At the r2SCAN+rVV10 level, Sr2PtZn (P63/mmc, no. 194) shows a weighted surface energy of the Wulff shape of 0.60 J m-2, a fractional area of the dominant set of symmetry-equivalent faces on the Wulff polyhedron of 32 %, a flatness of the crystal's equilibrium form of 2.04, an elongation ratio of the Wulff shape of 1, a sphericity of the Wulff shape of 0.87 and an E_f of a 5 nm nanoparticle of -0.444 eV per atom.